Simulation summary

Task: estimate the HSE result for a (100)-oriented ordered Hg$_{0.6}$Zn$_{0.4}$Te surface (I$\bar{4}$m2, tetragonal) (4.5 Å thick).
Answer: theoretical lowest direct bandgap 2.188 eV

Task: estimate the HSE result for a (100)-oriented RbAuS$_{2}$ surface (Cmcm, orthorhombic) (14.2 Å thick).
Answer: theoretical lowest direct bandgap 1.953 eV

Q: What does HSE give for CsCaInBr$_{6}$ (P312, trigonal)?
A: The theoretical lowest direct bandgap is 4.116 eV.

Task: estimate the vdW-DF-cx result for NaBGeO$_{4}$ (I$\bar{4}$, tetragonal).
Answer: theoretical lowest direct bandgap 5.010 eV

Q: What does DFT-LDA give for a sheet of SnGeSe4 (P2/m) (2 layers) (remark: doubtful: the gap is so narrow that the bands may be crossed or inverted)?
A: The theoretical lowest direct bandgap is 0.315 eV.

Task: estimate the HSEsol result for SrAlSiH (P3m1).
Answer: theoretical lowest direct bandgap 1.727 eV

Q: What does r2SCAN+D3(BJ)-ATM give for InGeS$_{3}$ (C2/m, monoclinic)?
A: The theoretical lowest direct bandgap is 1.226 eV.

Task: estimate the HSE result for a (010)-oriented strontium tellurate surface (P2/c, monoclinic) (12.1 Å thick).
Answer: theoretical lowest direct bandgap 3.876 eV

Q: What does HSE give for the (100) surface of CdZn2SeTe2 (I-4m2) (10.7 Å film)?
A: The theoretical lowest direct bandgap is 2.096 eV.

Task: estimate the HSE06+D3 result for an ultrathin sheet of zirconium(IV) fluoride (Ccce, orthorhombic) (2-layer stack).
Answer: theoretical lowest direct bandgap 7.917 eV

Task: estimate the HSE12 result for the (001) surface of BaTeSe2 (C2/c) (3.6 Å film).
Answer: theoretical lowest direct bandgap 2.259 eV

Task: estimate the HSE result for SrAg$_{2}$S$_{2}$ (P$\bar{3}$m1, trigonal).
Answer: theoretical lowest direct bandgap 1.831 eV and harmonic mean of the directional hole effective masses 0.438 m0